Simulation summary

Within DFT-LDA, zeta′-Ag2Ga is found to have a volume of 16 Å3/atom.
Within GGA-PBE, ordered Hf0.25Ti0.75O2 (C2/m, No. 12) (uniaxial strain ε = +1.6% along [001]) (remark: doubtful) is found to have a m_e* of 0.97 mₑ.
InGaAlP3 (P63mc) was studied in GGA-PBEsol (remark: doubtful), where its static k value equals 12.
YSc4InN6 (Cm, No. 8) ([010], [001] shear strain component = +2.4%) was studied in r2SCAN meta-GGA (remark: without LO-TO splitting), where its highest-frequency Γ mode without LO–TO splitting equals 655 cm⁻¹.
Within rSCAN, ScMg2Se3F (P-6m2, No. 187) (biaxially strained by +1.5% in the (0001) plane) is found to have a calculated band gap of 1.9 eV.
Within HSE06@PBE, Sn3S2Se (C2/m, No. 12) (uniaxial strain ε = -1% along [001]) is found to have a calculated band gap of 0.5 eV.
BiSbSTe2 (R3m, No. 160) ((0001) biaxial strain, ε_∥ = +2.4%, ε_⊥ = 0) was studied in PBE+D3(BJ), where its calculated minimum direct band gap equals 0.545 eV.
Pb3STe2 (I4/mmm, No. 139) (uniaxial strain ε = +1.2% along [001]) was studied in GGA-PBEsol, where its calculated minimum direct band gap equals 0.167 eV.
Within PET-MAD-S 1.6 (machine-learned potential), Hf2Ti2Si3Ge (Pm, No. 6) is found to have a lowest zone-centre optic mode frequency (negative when imaginary) of 119.0 cm⁻¹.
Within GGA-PBEsol, ScInAl2N4 (I-4, No. 82) is found to have a m_e* of 0.31 mₑ.
Within GGA-PBEsol, NbVC (P3m1) (remark: doubtful: it includes the strain energy of another functional's geometry) is found to have a formation energy from the elements of -0.5 eV atom⁻¹.
Within DFT-LDA, Bi2Sb2Se3Te3 (Cm) is found to have a volume of 29 Å3/atom.